YZr2Sn (Fm-3m)
functional: r²SCAN
chroma C*: 8
lightness L*: 76
redness a*: 1
yellowness b*: 8
least plasma energy over polarisations: 2.53 eV
ratio of the second-greatest to the greatest of the three principal plasma energies: 0.89

Mn2B3 (Cmcm)
functional: r²SCAN
chroma C*: 4
lightness L*: 77
redness a*: 1
yellowness b*: 4
least plasma energy over polarisations: 2.43 eV
ratio of the second-greatest to the greatest of the three principal plasma energies: 0.94

HoMn2 (P63/mmc)
functional: r²SCAN
chroma C*: 3
lightness L*: 76
redness a*: 2
yellowness b*: 3
least plasma energy over polarisations: 0.93 eV
ratio of the second-greatest to the greatest of the three principal plasma energies: 0.82

Sc2CoCuSn2 (P3m1)
functional: r2SCAN+rVV10
chroma C*: 3
lightness L*: 75
redness a*: 0.00
yellowness b*: 3
least plasma energy over polarisations: 1.73 eV
ratio of the second-greatest to the greatest of the three principal plasma energies: 0.92

HoMnGe (Pnma)
functional: r²SCAN
chroma C*: 4
lightness L*: 74.5
redness a*: -1
yellowness b*: 4
least plasma energy over polarisations: 0.91 eV
ratio of the second-greatest to the greatest of the three principal plasma energies: 0.70